Calculated properties

Formula, Space group, Theory, Result
Mo₂Se₃S, P6̄m2, r²SCAN+rVV10, CBM effective mass 0.62 m0
Mn₃O₅F, Pmn2₁, r²SCAN+U, heat of formation -2.0 eV atom⁻¹
CrMn₄Al₃, P4/mmm, r²SCAN, number of 3d electrons per chromium atom in filled states 5.0; occupied Cr 3d band center relative to the Fermi level -2.56 eV; number of 3d electrons per manganese atom in filled states 5.8; occupied Mn 3d band center relative to the Fermi level -2.51 eV; number of 3p electrons per aluminum atom in filled states 2.5; occupied Al 3p band center relative to the Fermi level -3.62 eV
Rb2TeI2Br4, I4/m, r²SCAN+rVV10, electron effective mass m_n* (density of states) 1.4 m0; conduction-band effective DOS at 300 K 4e+19 cm⁻³; gap to the next-higher conduction band 0.87 eV; hole effective mass m_p* 1.2 m0; density-of-states mass m_d* for holes 1.4 m0; hole effective density of states (Nv) at 300 K 4.1e+19 cm⁻³